First-principles data

With DFT-r2SCAN, we obtain for CsK2TlCl4 (space group P2/m) a ΔH_f of -1.95 eV atom⁻¹.

With DFT-HSE06, we obtain for Cu2Si3 (space group #164) (remark: doubtful: it includes the strain energy of another functional's geometry) a ΔH_f of 0.35 eV atom⁻¹.